HSE06-D3//r2SCAN+rVV10 run on HfCp(NMe2)3 adsorbed on Si0.5Ge0.5(100)-(2×1), with one Cl on each dimer atom, coverage 0.82 per nm², intact (remark: not checked against measurements; the gap nearly closes, so it's sensitive to the cell and method; one random arrangement of the alloy) finished: adsorption energy (negative if bound) = -0.66 eV
r2SCAN run on interstitial O at the coincidence interface of NiAl(110) with Ta-terminated WC-type TaN(0001), one solute atom per 1.51 nm², matched at 13:20 surface cells, rotated by 16.1°, TaN strained by 1.5% and -0.6% (remark: this method missed its lab check; an idealized interface, with no sites tried inside the TaN; the host has moments that may be an artifact; the conductor would break within itself first) finished: Rice-Wang change in the work of separation per solute atom (negative if embrittling) (solute on the TaN fracture surface) = -2.63 eV, change in the work of separation per area (solute on the TaN fracture surface) = -0.28 J/m²
PBEsol ΔSCF on r2SCAN geometries run on zincite (OZn), substitutional Si on the Zn site complexed with substitutional Mg on the Zn site, charge +2, atom: Si with 4 O at 1.66 to 1.67 Å, part of the defect (remark: such values missed their lab check; the frozen core may make Si's shifts 10 to 20% too large) finished: core-level Si 2p binding-energy shift (relative to Si on Zn's site at charge +2) = 0.03 eV
DD-r2SCAN run on diamond-cubic Ge in Fd-3m, O on Ge's site, in its lowest form at each charge finished: lowest principal value of the elastic dipole (positive if it expands the crystal) (charge -2, Fermi level at the valence band top) = -13.9 eV, middle principal value of the elastic dipole (positive if it expands the crystal) (charge -2, Fermi level at the valence band top) = 0.9 eV, highest principal value of the elastic dipole (positive if it expands the crystal) (charge -2, Fermi level at the valence band top) = 2.3 eV